DFT results

α-cristobalite SiO$_2$(101) surface with a single-silanol density of 4.9 nm⁻², reaction O-Mn(C5H5)* + H2O + H2O → O-Mn(OH)* + CpH + H2O (co-reactant's ligand exchange; following O-H* + MnCp2 → O-Mn(C5H5)* + CpH; the grafted Mn is bonded to one O and one OH of the surface), lateral cell area of 1.63 nm²; transition-state theory on rev-vdW-DF2//r2SCAN+rVV10 (remark: r2SCAN+rVV10 missed its lab check on barriers; a higher saddle may lie on the way; a second program differs on some of this step's energies; the products lie above the transition state; the reference surface isn't in its lowest form; the reference surface relaxed to a lower form); base-10 logarithm of the rate constant (s⁻¹) at 100 °C, with the adsorbed state as the initial state: -0.5; base-10 logarithm of the rate constant (s⁻¹) at 200 °C, with the adsorbed state as the initial state: 2.3; base-10 logarithm of the rate constant (s⁻¹) at 300 °C, with the adsorbed state as the initial state: 4.0; base-10 logarithm of the rate constant (s⁻¹) at 400 °C, with the adsorbed state as the initial state: 5.3
Ge(100)-(2×1) with each dimer carrying OH on one atom and H on the other, OH always on the same side of the row, reaction O-H* + AlMe2(OiPr) → O-AlMe(OiPr)* + CH4 (first ligand exchange), lateral cell area of 1.28 nm²; transition-state theory on HSE06-D3(BJ)//r2SCAN+rVV10 (remark: r2SCAN+rVV10 missed its lab check on barriers); base-10 logarithm of the rate constant (s⁻¹) at 100 °C, with the adsorbed state as the initial state: 1.7; base-10 logarithm of the rate constant (s⁻¹) at 200 °C, with the adsorbed state as the initial state: 4.2; base-10 logarithm of the rate constant (s⁻¹) at 300 °C, with the adsorbed state as the initial state: 5.8; base-10 logarithm of the rate constant (s⁻¹) at 400 °C, with the adsorbed state as the initial state: 6.9